Calculated properties

Q³ α-cristobalite SiO2(101) surface (4.9 SiOH nm⁻²), band of the Si-O stretch of OH bonded to Si (mixed with the bend of OH bonded to Si; motion of the slab's own bonds; the lower in wavenumber of 2 such; one mode per cell) at the reacting site after the step O-HfCl3* + iPrOH → O-HfCl2(OiPr)* + HCl (earlier: HfCl4 binds at O-H and loses Cl as HCl), 1.6 nm² per periodic cell by PBEsol (remark: not checked against measurements; another conformer than in r2SCAN+rVV10; the product may have lower forms; rough, from few k-points) -> infrared intensity (per cell, summed over both in-plane directions) 180 km/mol